Relaxed structures from a DFT study of Zn on Hf's site near the interface of amorphous HfO2 on amorphous InGaZn4O7

They can include metastable forms and reference structures, such as a clean host or a free molecule. Learned potentials proposed many of the starting structures, and made any amorphous part.

A periodic cell (Ga11Hf39In11O157Zn45, charge -1, net moment 1 μB), relaxed in r2SCAN:
263
Lattice="11 0 0 0 11 0 0 0 26.5684" pbc="T T T"
O 4.371 8.63 0.222
O 10.969 7.147 0.543
O 2.954 6.509 0.679
In 1.443 2.511 0.846
O 9.727 9.52 0.837
O 6.769 8.989 0.937
Zn 0.201 10.77 1.023
Zn 7.346 7.126 1.091
O 6.18 5.567 1.319
Zn 5.907 1.819 1.422
O 1.285 4.48 1.48
Zn 2.837 8.367 1.489
O 5.164 0.005 1.557
In 8.002 10.534 1.55
O 1.833 9.948 1.655
O 10.854 1.571 2.02
Zn 4.427 6.04 1.968
Zn 3.323 0.067 2.186
Zn 10.17 7.949 2.154
O 7.806 1.458 2.285
O 2.62 1.872 2.48
Zn 5.544 9.149 2.52
O 5.415 3.246 2.609
O 8.903 4.136 2.682
Zn 6.926 4.39 2.697
Ga 9.302 2.37 2.768
O 8.434 7.267 2.774
O 4.259 7.805 2.919
Zn 1.475 5.18 3.221
O 3.453 5.423 3.618
O 7.064 9.98 3.579
Zn 0.985 1.839 3.715
In 3.733 3.221 3.739
O 0.117 6.511 3.656
O 10.254 9.18 3.907
O 3.997 10.591 4.04
In 9.051 5.723 4.121
Zn 5.799 0.248 4.381
O 1.715 3.528 4.45
Zn 8.21 8.689 4.43
O 9.954 1.884 4.511
O 7.097 4.892 4.632
Ga 3.632 7.048 4.615
O 2.193 8.35 4.595
Zn 10.134 10.945 4.717
Ga 0.401 7.964 4.763
O 5.027 2.066 5.041
O 1.266 0.303 5.099
Ga 2.734 10.033 5.176
Zn 6.362 3.372 5.47
O 8.278 7.211 5.668
O 5.046 7.376 5.749
Zn 1.044 4.693 5.922
O 10.046 4.969 5.868
Zn 9.558 3.075 6.101
Zn 6.535 6.149 6.11
O 8.905 10.411 6.119
O 2.376 6.091 6.279
O 6.014 10.849 6.388
Ga 1.18 1.357 6.648
O 0.087 7.943 6.572
O 7.768 2.429 6.736
Zn 4.673 1.3 6.77
Zn 5.364 8.993 6.757
Ga 7.691 0.511 6.948
O 0.452 3 6.931
O 5.349 4.503 6.88
O 3.293 9.5 6.894
In 9.465 6.586 7.331
O 2.85 1.14 7.408
Zn 10.201 9.571 7.379
Zn 3.714 5.306 7.485
Zn 1.991 7.668 7.549
O 0.107 0.303 7.719
O 7.622 5.54 7.973
In 6.582 3.657 8.42
O 6.347 8.352 8.358
O 5.234 2.019 8.502
Ga 2.657 10.463 8.474
Zn 0.637 3.888 8.726
O 10.677 5.571 8.74
O 7.703 0.278 8.761
O 3.494 6.904 8.846
O 9.402 8.394 8.756
O 1.452 9.088 8.838
O 2.601 4.15 8.882
Zn 3.316 2.363 9.207
Ga 0.231 0.928 9.457
Zn 4.631 8.363 9.468
Zn 5.737 0.554 9.639
In 6.73 6.465 9.619
O 4.191 10.257 9.595
O 2.036 0.777 9.839
O 10.662 2.601 9.815
In 7.704 9.349 9.81
O 5.341 4.893 10.021
In 10.953 8.941 10.33
O 7.365 3.123 10.413
O 10.098 10.88 10.4
Zn 8.26 1.355 10.45
In 3.283 5.516 10.451
Ga 10.268 5.913 10.476
O 8.418 6.116 10.889
O 6.045 7.999 10.867
O 4.076 2.094 11.032
O 0.529 7.101 11.09
O 6.894 10.988 11.103
Zn 5.567 3.357 11.366
O 8.935 8.858 11.502
In 3.316 10.982 11.537
Zn 8.399 4.267 11.664
O 10.395 4.544 11.728
Zn 10.745 2.624 11.78
O 1.571 9.778 11.914
O 2.268 4.593 12.059
O 3.702 6.896 12.081
Zn 2.055 7.946 12.214
O 9.064 1.587 12.324
Zn 9.399 10.616 12.264
Zn 2.731 2.666 12.382
Zn 8.298 7.388 12.57
Ga 5.152 7.948 12.596
O 4.699 9.737 12.577
O 1.011 1.799 12.934
Zn 6.352 10.792 12.957
Zn 0.526 5.457 13.086
O 5.109 4.013 13.153
O 6.54 7.011 13.413
O 3.7 0.927 13.457
O 8.145 4.078 13.582
Zn 3.441 5.111 13.615
Zn 1.046 10.83 13.683
O 6.515 1.624 13.791
O 1.395 7.097 13.81
Ga 8.256 2.248 13.913
O 9.558 6.624 13.87
O 10.207 9.941 13.88
Zn 6.438 5.073 13.979
O 7.168 9.576 14.244
O 2.915 3.191 14.367
Zn 10.739 8.087 14.366
O 10.899 4.233 14.605
Zn 4.062 10.261 14.621
Hf 4.774 2.24 14.695
O 4.51 8.195 14.703
O 2.183 9.68 14.872
Hf 1.1 2.659 14.961
O 9.344 1.545 15.225
Hf 9.239 5.197 15.331
O 3.11 5.741 15.431
Hf 8.741 10.288 15.367
O 0.981 0.807 15.542
Hf 2.59 7.694 15.482
Hf 6.499 7.835 15.525
O 7.236 5.87 15.594
O 4.734 0.694 16.026
O 5.063 3.769 16.041
O 8.468 8.315 16.063
O 0.65 7.945 16.181
O 8.157 3.723 16.299
O 7.504 0.466 16.454
O 10.224 9.978 16.648
O 1.8 3.301 16.767
Hf 1.292 10.269 16.859
O 5.406 6.651 17.029
O 5.87 9.15 16.965
Hf 3.346 4.638 17.147
O 9.792 5.999 17.062
O 2.913 8.828 17.206
Hf 8.69 1.993 17.287
Hf 6.565 4.777 17.384
Hf 10.093 7.983 17.485
Hf 5.857 0.11 17.675
O 1.943 0.708 18.019
O 10.233 3.503 18.072
Hf 4.525 8.069 18.213
O 10.219 1.034 18.265
O 2.917 6.279 18.251
O 7.138 2.893 18.374
Hf 0.925 2.316 18.48
O 4.867 4.365 18.5
O 7.703 5.802 18.722
O 0.298 9.357 18.677
O 8.671 8.681 18.816
O 7.644 0.445 18.883
O 4.854 9.97 19.001
O 5.282 1.71 19.069
O 2.333 3.85 19.149
Hf 9.587 5.112 19.165
O 0.187 6.737 19.191
Hf 9.423 10.576 19.541
O 5.655 7.462 19.846
Hf 1.835 5.71 20.026
Hf 4.206 3.297 20.122
Hf 7.686 7.742 20.31
Hf 7.228 1.987 20.398
O 8.684 3.619 20.382
Hf 1.15 8.876 20.404
O 2.404 10.355 20.441
O 0.706 2.032 20.492
O 2.766 7.578 20.576
Zn 4.331 10.937 20.563
O 10.968 4.681 20.735
O 9.035 1.101 20.865
O 8.971 6.409 20.947
O 3.412 1.702 21.071
O 5.925 3.48 21.127
O 10.944 10.419 21.056
O 3.555 5.017 21.166
O 8.55 9.452 21.164
O 6.178 0.508 21.341
Hf 10.091 2.731 21.533
Hf 4.694 7.499 21.67
Hf 1.709 0.724 21.764
O 4.56 9.457 22.021
O 10.975 8.022 22.05
O 6.716 8.162 22.17
O 1.393 5.977 22.307
Hf 10.233 5.906 22.452
O 5.821 5.977 22.611
O 7.798 2.517 22.669
Hf 9.832 9.9 22.773
Hf 6.306 10.191 22.781
O 10.924 1.189 22.921
O 1.75 9.729 22.932
O 1.787 3.34 23.002
Hf 6.562 4.127 22.984
Hf 2.998 4.79 23.136
O 10.306 3.938 23.182
O 3.543 7.174 23.337
Hf 1.533 7.744 23.447
O 8.288 5.501 23.477
O 8.196 10.851 23.51
O 2.433 1.036 23.739
O 4.646 3.559 23.661
O 8.863 8.26 23.758
Hf 7.111 7.146 24.052
O 5.668 0.611 24.228
Hf 0.569 2.501 24.45
O 10.985 6.727 24.486
Hf 7.783 1.51 24.618
O 5.904 8.85 24.577
O 10.836 9.655 24.651
Hf 4.047 1.951 24.862
Zn 9.15 4.154 24.885
O 2.491 5.684 24.919
Hf 1.864 10.467 24.91
O 7.205 3.572 24.981
O 9.564 2.076 25.065
O 5.609 6.121 25.241
O 2.217 8.469 25.246
Hf 3.937 7.203 25.475
O 2.39 2.917 25.616
Hf 9.869 8.119 25.605
O 10.977 4.115 25.74
O 3.643 0.068 25.792
O 8.182 7.073 25.899
O 0.834 0.866 26.028
Hf 5.512 10.193 26.114
Zn 5.923 4.427 26.247
O 7.257 0.393 26.29
O 5.113 2.636 26.393
Hf 1.096 5.651 26.408

A periodic cell (Ga11Hf39In11O157Zn45, charge +2), relaxed in r2SCAN:
263
Lattice="11 0 0 0 11 0 0 0 26.5684" pbc="T T T"
O 4.385 8.615 0.227
O 10.966 7.127 0.532
O 2.973 6.483 0.673
O 9.724 9.499 0.846
In 1.427 2.512 0.861
O 6.745 8.965 0.979
Zn 0.178 10.77 1.049
Zn 7.355 7.116 1.111
O 6.191 5.555 1.309
Zn 5.923 1.814 1.443
O 5.188 0.001 1.544
O 1.275 4.478 1.482
Zn 2.856 8.343 1.509
O 1.871 9.953 1.525
In 8.003 10.509 1.579
O 10.843 1.558 2.026
Zn 4.431 6.012 1.987
Zn 3.329 0.063 2.163
Zn 10.168 7.921 2.166
O 7.798 1.454 2.26
O 2.622 1.857 2.475
O 5.389 3.267 2.571
Zn 5.534 9.132 2.584
O 8.887 4.128 2.686
Zn 6.921 4.384 2.712
Ga 9.29 2.362 2.78
O 8.424 7.258 2.775
O 4.25 7.78 2.926
Zn 1.463 5.175 3.227
O 3.45 5.403 3.619
O 0.107 6.515 3.643
O 7.064 9.976 3.59
Zn 0.978 1.833 3.721
In 3.721 3.213 3.748
O 10.25 9.177 3.908
O 4.009 10.555 4.003
In 9.048 5.721 4.128
Zn 5.795 0.244 4.398
O 1.702 3.522 4.442
O 9.943 1.874 4.515
Zn 8.222 8.723 4.497
O 7.083 4.878 4.628
Ga 3.608 7.016 4.649
O 2.188 8.347 4.575
Zn 10.145 10.94 4.731
Ga 0.4 7.96 4.764
O 5.028 2.064 5.025
O 1.276 0.299 5.091
Ga 2.742 10.024 5.164
Zn 6.374 3.354 5.497
O 8.26 7.193 5.672
O 5.05 7.372 5.744
Zn 1.045 4.689 5.922
O 10.045 4.967 5.868
Zn 9.562 3.07 6.111
Zn 6.525 6.136 6.116
O 8.887 10.376 6.106
O 2.392 6.095 6.256
O 6.006 10.851 6.394
Ga 1.182 1.356 6.643
O 0.084 7.93 6.573
O 7.767 2.42 6.737
Zn 4.67 1.31 6.772
Zn 5.362 8.986 6.758
Ga 7.693 0.502 6.943
O 0.457 3 6.929
O 5.349 4.504 6.881
O 3.293 9.496 6.884
In 9.462 6.574 7.338
O 2.85 1.138 7.405
Zn 10.206 9.562 7.378
Zn 3.707 5.299 7.494
Zn 1.986 7.666 7.549
O 0.095 0.303 7.703
O 7.613 5.538 7.975
In 6.577 3.659 8.435
O 6.345 8.352 8.369
O 5.22 2.027 8.512
Ga 2.656 10.463 8.462
Zn 0.631 3.887 8.726
O 7.702 0.279 8.758
O 10.677 5.574 8.75
O 3.48 6.902 8.849
O 9.402 8.389 8.759
O 1.452 9.09 8.838
O 2.598 4.151 8.886
Zn 3.306 2.362 9.213
Ga 0.222 0.925 9.442
Zn 4.622 8.361 9.453
Zn 5.742 0.538 9.609
In 6.723 6.468 9.62
O 4.186 10.255 9.598
O 2.03 0.777 9.833
O 10.656 2.597 9.812
In 7.712 9.35 9.806
O 5.331 4.9 10.034
In 10.946 8.932 10.319
Zn 8.247 1.365 10.44
O 7.352 3.13 10.424
O 10.102 10.868 10.393
In 3.272 5.517 10.452
Ga 10.263 5.915 10.483
O 8.409 6.127 10.898
O 6.023 7.999 10.876
O 4.054 2.103 11.059
O 0.522 7.106 11.109
O 6.882 10.984 11.095
Zn 5.56 3.367 11.378
O 8.917 8.865 11.52
In 3.302 10.982 11.514
Zn 8.39 4.277 11.665
O 10.389 4.548 11.739
Zn 10.742 2.627 11.768
O 1.57 9.787 11.946
O 2.263 4.592 12.074
O 3.691 6.881 12.127
Zn 2.043 7.944 12.221
Zn 9.408 10.63 12.245
O 9.059 1.598 12.306
Zn 2.725 2.675 12.394
Zn 8.275 7.384 12.571
Ga 5.152 7.944 12.579
O 4.678 9.739 12.612
Zn 6.361 10.788 12.936
O 1 1.816 12.955
Zn 0.528 5.451 13.085
O 5.118 4.023 13.178
O 3.655 0.916 13.471
O 6.516 7.041 13.464
O 8.149 4.106 13.594
Zn 3.46 5.142 13.604
Zn 1.042 10.844 13.684
O 6.504 1.626 13.766
O 1.371 7.101 13.826
Ga 8.242 2.271 13.878
O 9.529 6.641 13.89
O 10.183 9.97 13.889
Zn 6.447 5.091 14.007
Zn 10.714 8.114 14.316
O 7.082 9.608 14.309
O 2.929 3.19 14.375
O 10.904 4.253 14.64
Zn 4.063 10.249 14.603
Hf 4.787 2.241 14.692
O 4.473 8.221 14.771
O 2.176 9.7 14.896
Hf 1.097 2.67 14.959
O 9.297 1.53 15.195
Hf 9.247 5.227 15.35
Hf 8.689 10.349 15.341
O 3.109 5.741 15.441
Hf 2.555 7.692 15.486
O 0.95 0.821 15.562
O 7.228 5.89 15.646
Hf 6.451 7.845 15.579
O 4.727 0.672 16.003
O 5.087 3.746 16.057
O 8.435 8.344 16.059
O 0.596 8.027 16.161
O 8.178 3.739 16.285
O 7.455 0.508 16.477
O 10.145 10.05 16.663
O 1.816 3.282 16.777
Hf 1.25 10.252 16.844
Hf 3.377 4.59 17.118
O 9.82 6.016 17.121
O 5.364 6.614 17.072
O 5.802 9.136 17.059
Hf 8.683 2.017 17.271
O 2.85 8.775 17.252
Hf 6.597 4.737 17.42
Hf 10.005 8.03 17.429
Hf 5.822 0.11 17.683
O 1.953 0.673 18.017
O 10.255 3.502 18.095
O 10.215 1.053 18.278
O 2.939 6.208 18.265
Hf 4.405 7.915 18.286
O 7.225 2.905 18.394
Hf 0.944 2.291 18.488
O 4.883 4.293 18.511
O 0.22 9.382 18.652
O 7.709 5.806 18.767
O 8.623 8.657 18.802
O 7.616 0.399 18.901
O 5.09 1.551 19.097
O 4.857 9.886 19.062
O 2.358 3.783 19.174
Hf 9.584 5.09 19.209
O 0.325 6.848 19.358
Hf 9.42 10.544 19.522
O 5.664 7.408 19.855
Hf 4.217 3.211 20.101
Hf 1.891 5.645 20.063
Hf 7.685 7.694 20.299
Hf 1.103 8.727 20.318
Zn 4.256 0.035 20.39
Hf 7.252 1.958 20.366
O 8.705 3.614 20.418
O 2.412 10.309 20.394
O 0.747 1.973 20.5
O 2.852 7.572 20.493
O 0.007 4.648 20.721
O 9.06 1.084 20.845
O 9.001 6.387 20.972
O 10.997 10.354 21.036
O 5.933 3.431 21.106
O 8.623 9.395 21.14
O 3.43 1.608 21.192
O 3.589 4.963 21.175
O 6.163 0.5 21.31
Hf 10.142 2.701 21.522
Hf 4.71 7.525 21.669
Hf 1.694 0.622 21.809
O 4.529 9.474 22
O 0.023 8.005 22.052
O 6.728 8.195 22.155
O 1.433 5.97 22.289
Hf 10.27 5.903 22.472
O 5.896 5.979 22.584
O 7.803 2.482 22.676
Hf 9.846 9.854 22.76
Hf 6.249 10.201 22.763
O 10.92 1.16 22.918
O 1.801 3.326 22.996
Hf 6.562 4.099 22.951
O 1.782 9.735 22.984
Hf 3.027 4.785 23.141
O 10.347 3.918 23.17
O 3.571 7.144 23.326
O 8.317 5.448 23.522
Hf 1.566 7.734 23.464
O 8.19 10.804 23.479
O 4.666 3.548 23.655
O 8.903 8.199 23.727
O 2.393 1.038 23.792
Hf 7.123 7.149 24.044
O 5.681 0.619 24.224
Hf 0.606 2.471 24.457
O 0.006 6.71 24.474
Hf 7.779 1.44 24.605
O 5.896 8.826 24.568
O 10.843 9.636 24.66
Zn 9.158 4.086 24.845
Hf 4.049 1.939 24.858
O 2.501 5.678 24.91
O 7.209 3.525 24.976
Hf 1.871 10.445 24.98
O 9.562 2.093 25.05
O 5.629 6.09 25.219
O 2.24 8.441 25.259
Hf 3.958 7.178 25.485
O 2.427 2.91 25.641
Hf 9.882 8.106 25.614
O 0.004 4.087 25.721
O 3.672 0.071 25.796
O 8.156 7.118 25.903
O 0.815 0.877 26.035
Hf 5.524 10.168 26.121
Zn 5.955 4.43 26.245
O 7.297 0.319 26.268
O 5.189 2.628 26.38
Hf 1.109 5.637 26.41

A periodic cell (Ga11Hf39In11O157Zn45), relaxed in r2SCAN:
263
Lattice="11 0 0 0 11 0 0 0 26.5684" pbc="T T T"
O 4.357 8.501 0.198
O 2.945 6.403 0.619
O 10.963 7.121 0.583
O 9.705 9.483 0.85
In 1.459 2.44 0.852
O 6.714 8.925 1.007
Zn 0.216 10.708 0.959
Zn 7.328 7.074 1.101
O 6.167 5.499 1.276
Zn 2.806 8.284 1.438
Zn 5.859 1.762 1.452
O 1.298 4.413 1.484
In 7.976 10.451 1.602
O 5.134 10.946 1.584
O 1.805 9.861 1.681
Zn 4.41 5.972 1.942
O 10.86 1.503 2
Zn 10.169 7.917 2.18
Zn 3.287 10.976 2.217
O 7.798 1.399 2.262
O 2.621 1.8 2.49
O 5.419 3.194 2.635
Zn 5.51 9.083 2.601
Ga 9.304 2.307 2.739
O 8.907 4.074 2.667
Zn 6.932 4.345 2.669
O 8.429 7.212 2.783
O 4.212 7.731 2.898
Zn 1.465 5.111 3.224
O 3.448 5.352 3.602
O 7.048 9.924 3.625
Zn 0.974 1.774 3.717
In 3.724 3.164 3.745
O 0.119 6.446 3.683
O 10.243 9.114 3.934
In 9.066 5.657 4.117
O 4.001 10.511 4.066
Zn 5.789 0.216 4.403
Zn 8.21 8.617 4.441
O 9.951 1.824 4.493
O 1.709 3.456 4.461
O 7.11 4.844 4.607
Ga 3.605 6.979 4.606
O 2.183 8.301 4.614
Zn 10.135 10.888 4.722
Ga 0.399 7.902 4.786
O 1.262 0.251 5.129
O 5.02 2.018 5.058
Ga 2.723 9.976 5.202
Zn 6.369 3.325 5.443
O 8.301 7.147 5.687
O 5.049 7.33 5.708
Zn 1.057 4.625 5.928
O 10.062 4.909 5.882
Zn 9.566 3.013 6.089
Zn 6.552 6.108 6.074
O 8.925 10.369 6.146
O 2.387 6.041 6.236
O 6.011 10.808 6.409
O 0.106 7.896 6.607
Ga 1.182 1.298 6.683
O 7.774 2.377 6.731
Zn 5.393 8.94 6.704
Zn 4.678 1.267 6.796
O 5.404 4.474 6.863
O 3.261 9.437 6.928
Ga 7.698 0.46 6.96
O 0.44 2.935 6.961
In 9.505 6.515 7.346
O 2.859 1.093 7.438
Zn 3.747 5.26 7.406
Zn 10.2 9.521 7.405
Zn 2.01 7.649 7.538
O 0.14 0.23 7.779
O 7.696 5.46 7.982
O 6.398 8.298 8.295
In 6.643 3.603 8.4
O 5.256 1.999 8.523
Ga 2.643 10.416 8.511
Zn 0.638 3.842 8.748
O 7.716 0.237 8.773
O 2.613 4.116 8.813
O 10.714 5.548 8.807
O 3.532 6.883 8.757
O 9.426 8.353 8.807
O 1.478 9.016 8.939
Zn 3.315 2.333 9.201
Zn 4.668 8.35 9.349
Ga 0.224 0.885 9.511
Zn 5.785 0.495 9.601
In 6.782 6.434 9.572
O 4.211 10.229 9.607
In 7.751 9.326 9.828
O 2.033 0.731 9.864
O 10.695 2.567 9.893
O 5.376 4.884 9.962
In 3.302 5.508 10.334
O 7.417 3.07 10.443
In 10.944 8.899 10.39
Ga 10.274 5.856 10.544
O 10.076 10.869 10.483
Zn 8.299 1.303 10.571
O 6.107 8.026 10.772
O 8.41 6.078 10.927
O 4.015 2.119 11.044
O 6.913 10.958 11.113
O 0.494 7.07 11.241
Zn 5.581 3.308 11.263
In 3.33 0.008 11.537
O 8.964 8.822 11.572
Zn 8.368 4.24 11.754
O 10.373 4.514 11.827
Zn 10.714 2.6 11.857
O 2.277 4.641 11.957
O 3.725 6.981 11.966
O 1.58 9.851 12.039
Zn 2.085 8.019 12.303
Zn 2.683 2.751 12.437
Ga 5.217 8.01 12.412
Zn 9.424 10.532 12.393
O 9.116 1.493 12.546
Zn 8.355 7.308 12.619
O 4.719 9.764 12.631
O 5.108 4.036 12.998
Zn 6.41 10.817 12.974
O 1.006 1.9 13.082
Zn 0.558 5.612 13.099
Zn 3.541 5.302 13.3
O 3.629 0.995 13.436
O 6.477 7.075 13.389
O 6.566 1.669 13.703
O 8.097 4.077 13.677
Zn 1.125 10.839 13.826
O 9.604 6.553 13.904
O 1.487 7.256 13.946
Zn 6.371 5.056 14.032
Ga 8.308 2.235 14.11
O 10.255 9.945 14.064
O 7.297 9.616 14.213
Hf 4.796 2.336 14.488
O 2.914 3.328 14.536
Zn 10.744 8.009 14.498
Zn 4.077 10.349 14.681
O 0.294 4.646 14.78
Hf 0.906 2.71 15.042
O 4.563 8.442 15.02
O 3.499 5.941 15.061
O 2.241 9.778 15.116
O 9.728 2.693 15.298
Hf 9.338 4.992 15.356
Hf 6.59 7.91 15.406
O 7.281 5.933 15.528
Hf 8.823 10.161 15.497
O 0.799 0.813 15.674
O 5.232 3.938 15.748
Hf 2.675 7.705 15.688
O 4.852 0.875 15.892
O 8.614 8.248 16.02
O 7.957 0.918 16.101
O 0.682 8.152 16.309
Hf 3.355 4.535 16.479
O 1.897 3.178 16.789
O 8.134 3.992 16.776
O 6.36 9.516 16.84
O 5.576 6.975 17.017
O 10.131 10.047 17.005
Hf 1.254 10.296 16.971
O 9.729 6.03 17.051
Hf 6.473 5.075 17.299
Hf 6.177 0.508 17.382
O 2.523 6.228 17.405
O 3.03 8.922 17.425
Hf 8.873 2.26 17.613
Hf 10.134 7.925 17.596
O 6.453 2.671 17.74
O 10.492 3.627 17.976
Hf 4.905 8.625 18.041
O 2.12 0.725 18.112
O 4.612 4.591 18.189
O 10.423 1.127 18.378
Hf 1.035 2.43 18.567
O 7.844 0.639 18.713
O 5.035 10.512 18.709
O 5.623 2.109 18.837
O 7.544 5.911 18.786
O 8.658 8.7 18.773
O 0.399 9.266 18.907
Hf 9.402 5.062 19.082
O 0.095 6.535 19.124
O 2.199 4.046 19.259
Hf 1.974 6.013 19.317
Zn 3.598 0.454 19.405
O 8.454 3.228 19.452
Hf 9.572 10.542 19.497
O 5.605 7.796 19.751
Hf 4.237 3.652 19.969
O 2.775 7.606 20.327
Hf 7.662 7.814 20.292
Hf 7.176 1.864 20.519
O 0.627 2.153 20.543
O 3.365 2.003 20.631
Hf 1.294 9.033 20.738
O 2.506 10.551 20.663
O 9.005 1.011 20.897
O 10.307 4.477 20.866
O 8.866 6.424 20.899
O 5.933 3.535 21.058
O 3.654 5.233 21.097
O 8.666 9.414 21.091
O 10.963 10.511 21.131
O 6.091 0.442 21.267
Hf 4.637 7.458 21.596
Hf 9.975 2.623 21.679
Hf 1.806 1.077 21.782
O 10.931 7.932 22.082
O 6.689 8.244 22.127
O 4.396 9.306 22.153
O 1.233 5.814 22.342
O 7.918 2.719 22.377
Hf 10.115 5.84 22.401
O 5.892 6.019 22.513
Hf 6.035 10.18 22.743
Hf 9.761 9.887 22.768
O 1.839 3.117 22.92
Hf 6.501 4.169 22.945
O 1.732 9.477 22.894
O 10.974 1.22 22.967
Hf 2.877 4.765 22.99
O 10.33 3.869 23.311
O 3.475 7.015 23.26
O 8.1 10.855 23.438
O 8.257 5.475 23.488
Hf 1.432 7.546 23.522
O 2.65 0.853 23.636
O 4.593 3.563 23.605
O 8.832 8.261 23.766
Hf 7.092 7.182 24.013
O 5.639 0.653 24.213
Hf 0.487 2.508 24.527
O 10.9 6.646 24.598
O 5.855 8.811 24.589
O 10.829 9.607 24.64
Hf 7.705 1.362 24.71
Hf 4.036 1.943 24.845
O 2.388 5.61 24.847
Hf 1.885 10.369 24.803
O 7.166 3.45 24.867
Zn 9.084 4.105 24.896
O 9.5 1.974 25.074
O 5.601 6.028 25.145
O 2.23 8.398 25.24
Hf 3.911 7.092 25.418
O 2.343 2.87 25.583
Hf 9.833 8.098 25.634
O 3.625 0.009 25.802
O 10.884 4.044 25.85
O 8.128 7.079 25.892
O 0.858 0.794 25.966
Zn 5.918 4.371 26.193
Hf 5.442 10.095 26.169
O 7.24 0.265 26.303
O 5.119 2.587 26.395
Hf 1.045 5.6 26.42
